Calculated properties

Crystal & Symmetry & System & Theory & Remark & Result \\
\hline
hydroxylated m-HfO2(001) slab with 7.6 bridge-bonded OH per nm² of surface & - & surface Hf atom (bonded to 6 O; 1.5 Å below the adsorbate-free surface's top heavy atom) beside the adsorbed product of the step O-H* + (O)2HfCl2* → (O)3HfCl* + HCl (earlier: HfCl4 binds at O-H and loses Cl as HCl, then the grafted group loses Cl as HCl to another O-H), 0.95 nm⁻² coverage & HSE06 ΔSCF on r²SCAN+rVV10 geometries & its lab check passed, but had no case like this; its calibration, in a metal, may not carry over; the product may have lower forms; less sure for a transition metal in a compound & Hf 4f7/2 core-level binding energy (CLBE, from the surface's pre-adsorption vacuum level, aligned to one measured peak) 21.14 eV \\
Si4O5N2 with an amorphous structure & - & reaction Si-O + HCl → Si-Cl + H-O of one molecule with one Si-O bond, one typical bond, r = 1.61 Å, θ(Si–O–Si) = 167°, nearest neighbors of attacked Si: 2 O and 2 N, of leaving O: 2 Si & transition-state theory on r²SCAN+rVV10 & not checked against measurements; a learned potential made the glass; the highest of 2 saddles; a higher saddle may lie on the way; no tunnelling or back reaction & base-10 logarithm of the ZPE-inclusive rate prefactor in s⁻¹ at 25 °C 12.9; log₁₀ k (k in s⁻¹, from the reactant complex, 400 °C) 5.0; log10 of the number of reactions per bond per second at 400 °C when equilibrated with the gas at 1 bar -6.5; base-10 logarithm of the ZPE-inclusive rate prefactor in s⁻¹ at 400 °C 12.6; log₁₀ k (k in s⁻¹, from the reactant complex, 900 °C) 8.1; log10 of the number of reactions per bond per second at 900 °C when equilibrated with the gas at 1 bar -1.5 \\
isolated slab of 6 cation layers cleaved from bulk Fm-3m fluorite CeO2 parallel to (100) & - & 1 × (2 N replacing 3 O) per surface in a 29 Å² cell & r²SCAN+rVV10 & not checked against measurements & mean effective coordination number CN_eff for cation plane 1 from the top surface and its counterpart from the bottom surface 4.8; mean effective coordination number CN_eff for cation plane 2 from the top surface and its counterpart from the bottom surface 7.8; mean effective coordination number CN_eff for cation plane 3 from the top surface and its counterpart from the bottom surface 8.0 \\
HCOOH(a) → HCOO(a) + H(a) on Ru(10-15) precovered with 0.6 p-cymene/nm² & - & 1.69 nm² cell, cymene: p-cymene & rev-vdW-DF2 & this method missed its lab check on clean surfaces' barriers; the search may have missed a lower arrangement of the layer; the clean surface's value is doubtful; the clean surface's cell may differ in width & change in transition-state energy from the clean surface, with both energies relative to the gas -0.01 eV \\
the gas-phase ion-pair formation e⁻ + Mo(PMe3)2 → Mo(PMe3)⁻ (as loosely held pieces) + PMe3⁺ + e⁻ & - & - & ωB97M-V//ωB97X-D3(BJ) & not checked against measurements & thermochemical onset at 0 K 8.44 eV \\
beta-Si3N4 & - & carbon on the silicon site, M_tot = 1 μ_B at q = -1, M_tot = 0 μ_B at q = -2 & r2SCAN & one charge is never the lowest (negative U); this method missed its lab check & (-1/-2) level relative to the valence band maximum 3.63 eV; (-1/-2) level's depth below the conduction band minimum 1.36 eV \\
Ti2AlC (titanium aluminum carbide) & P63/mmc & vacancy-assisted indium migration, substitutional on the Al site, paired with V_Al & r2SCAN & - & Q_Bader(In), lowest-energy state -1.13 e; local magnetic moment on In in the most stable configuration 0 μ_B; ΔV_rel (ground state) 4.5 Å^3; d_min(In-Ti) in the lowest-energy configuration 2.87 angstrom; d_min(In-Al) in the lowest-energy configuration 3.09 angstrom \\
interstitial fluorine in amorphous gallium zinc oxide (Ga:Zn = 1:2) & - & site where it relaxes to a fluoride ion in the -1 charge state, d(F–Ga) = 1.96 Å, d(F–Zn) = 2.05, 2.42 Å, E_F = E_C, μ_F = ½E(F2) & r2SCAN & a learned potential made the glass; not checked against measurements; one site in one model & defect formation energy, q = -1 -3.19 eV \\
dissociation of Cr(C2H4)(CO)5⁺ into Cr(CO)5 and C2H4⁺ in the gas phase & - & - & ωB97M-V//ωB97X-D3(BJ) & not checked against measurements; far from the other functionals; the double hybrid and the other functionals disagree & energy change on dissociation at 0 K 4.15 eV \\
Zn(C2H5)2 on the (111) surface of rhodium precovered with 5.0 C2H5 species per nm² & - & lateral cell area: 1.01 nm² & rev-vdW-DF2 & this method missed its lab check on clean surfaces; an adsorbed state may be short-lived; only a state on top of the layer, and a chemisorbed one may have been missed & E_ads (negative if bound) -0.54 eV \\
wurtzite AlN & P63mc & Au on Al's site, charge +1, spin 3/2, about C3v symmetry, nucleus: Al with 4 N at 1.87 to 1.91 Å, 3.15 Å from the atom with the most spin, mean of 3 alike & PBEsol on HSE06 geometries & - & quadrupole coupling constant C_Q(²⁷Al) 4.93 MHz; local spin population from Voronoi analysis 0.007 electrons \\
corundum (Al2O3) & - & calcium on the aluminum site next to germanium on the aluminum site, charge +2, spin 1, about C1 symmetry, nucleus: O with 4 Al at 1.87 to 2.19 Å and 1 O at 2.14 Å, with the most spin & r²SCAN on HSE06 geometries & in a test radical the isotropic part was over 25% off the all-electron value & ¹⁷O isotropic hyperfine coupling constant -39.2 MHz; axial component of the ¹⁷O hyperfine tensor, (A∥ − A_iso)/2 -39.2 MHz \\
Ho-doped antipolar orthorhombic Pbca ZrO2 with 18.8% Ho on the cation sites and 4.69% charge-compensating O vacancies on the O sites & - & 0 GPa, Zr26Ho6O61 quasirandom supercell, single configuration & r²SCAN+rVV10 & the antipolar phase is strongly distorted; a more distorted form of the stress-free antipolar phase is lower & CN_eff(Ho) 6.8; average bond length l_av of Ho 2.298 angstrom; CN_eff(Zr) 6.6; average bond length l_av of Zr 2.142 angstrom; CN_eff(O) 3.4; average bond length l_av of O 2.163 angstrom \\
a free-standing (001) film of 6 cation layers cut from polar orthorhombic (Pca21) HfO2 & - & polar axis c, 1×2 cell, with 2 × (OH⁻ added on the positive face and H⁺ added on the negative face), doped with 2 Lu for Hf and 1 O vacancy per 52 Å² cell, dopants in the outermost cation layer at the polarization's negative face & LDA on r²SCAN+rVV10 geometries & not checked against measurements; sensitive to the arrangement of H & vacuum-level step change ΔΔE_vac (doped minus undoped, positive minus negative side of the polarisation) -0.93 eV \\
bare θ-TaN(0001), ending in Ta & - & surface Ta atom (bonded to 3 N, and to O and C of the adsorbate; level with the adsorbate-free surface's top heavy atom; Ta-N 2.22 to 2.26 Å, Ta-adsorbate O 2.22 Å, Ta-adsorbate C 2.25 Å) beside reacted acetic acid (split into C2H3O (on Ta), O (on Ta) and H (on Ta)), 1.12 nm⁻² coverage & PBEsol ΔSCF on r²SCAN+rVV10 geometries & its lab check passed, but had no case like this; the surface is metastable, as it has a lower form; its calibration, in a metal, may not carry over; other products may be lower & Ta 4f7/2 core-level binding energy (CLBE, Fermi-level reference, aligned to one measured peak) 22.80 eV \\
polar orthorhombic (Pca21) HfO2 with N on 3.12% of the anion sites and H on 3.12% of the anion sites & - & stress-free, Hf32O60N2H2 cell, uniform polarization reversal through the tetragonal structure & r²SCAN+rVV10 & - & transition-state cell volume normalised by the number of cation sites 33.06 Å^3; calculated VBM–CBM gap (at the transition state) 4.72 eV \\
Ge & Fd-3m & Pd_i at the core of the undissociated screw dislocation, Burgers vector 1/2⟨110⟩, line along ⟨110⟩, core structure: glide set, reconstructed with a double period, one defect per 16.1 Å of line & HSE06 on r²SCAN geometries & not checked against measurements; an electronic state is unsure & equilibrium charge state q at the dislocation core for E_F = E_VBM + 48% of E_g 0.00 e; equilibrium charge state q in the bulk for E_F = E_VBM + 48% of E_g 0.00 e \\
a shorted capacitor of polar (Pca21) Hf0.5Zr0.5O2 (111) between Rh(111) electrodes & - & 6 cation planes thick, ordered alloy, fcc Rh strained to fit the film, abrupt single-domain model, polarization counted from cubic fluorite, with 1/2 O added for each outermost cation at its top interface, polarized toward the top interface & TASK on r²SCAN+rVV10 geometries & the same calculation in HSE06 missed its lab check & electron barrier height for polarization directed away from the interface 2.61 eV; electron barrier height for polarization directed toward the interface 3.32 eV; hole Schottky barrier height with polarization pointing away from the interface 2.72 eV; hole injection barrier at the electrode to which the polarization points 2.01 eV \\
elementary step CH3CHCHN(CH3)CH3* → N(CH3)2* + CH3CHCH* over (Ni,Si)-terminated NiSi(010) indexed with b < a < c & - & - & rev-vdW-DF2 & not checked against measurements & reaction energy E_rxn, non-interacting separate adsorbates -0.52 eV \\
titanium cluster (n = 5) on a monolayer MoTe2 support & - & most stable 3D or vertical isomer & r²SCAN+rVV10 & - & closest Ti···Ti contact within the cluster 2.50 angstrom; shortest bond length to surface Te 2.71 angstrom; Q_Bader of the cluster 2.17 e; net Hirshfeld spin moment of the cluster 5.6 μ_B; metal–support adhesion energy of the whole cluster, with the free cluster held in its adsorbed shape (positive if bound) 5.12 eV \\
ordered Hf0.5Zr0.5O2 & Pc & magnesium on the hafnium site next to tungsten on the hafnium site, polar orthorhombic phase, Hf and Zr in alternate (001) planes, charge -2, spin 1, about C1 symmetry, nucleus: Mg with 6 O at 2.07 to 2.30 Å, part of the defect, 3.57 Å from the atom with the most spin & HSE06 & the isotropic part lacks core polarization & smallest-magnitude principal value of the ²⁵Mg hyperfine tensor -0.68 MHz; principal value of A(²⁵Mg) with the second-largest magnitude -0.69 MHz; ²⁵Mg principal hyperfine coupling constant of largest magnitude -1.07 MHz \\
gaseous SnCl(OH) & - & name: chloro(hydroxo)tin & binary-encounter-Bethe (BEB) theory on Hartree-Fock orbitals with an ωB97M-V threshold & this method missed its lab check & σ_max (total electron-impact ionization) 8.58 Å² \\
gaseous CuH2 & - & name: copper dihydride & G0W0@ωB97X-D3(BJ)//ωB97X-D3(BJ) & not checked against measurements & IE of occupied level 7, numbered from the top with degenerate levels merged 12.8 eV; IE of occupied level 8, numbered from the top with degenerate levels merged 13.5 eV; IE of occupied level 9, numbered from the top with degenerate levels merged 13.7 eV \\
cubic AlAs & - & titanium on the aluminum site, M_tot = 1 μ_B at q = 0, M_tot = 2 μ_B at q = -1 & r2SCAN & such values missed their lab check & emission linewidth at 0 K for hole capture by the -1 charge state 0.14 eV \\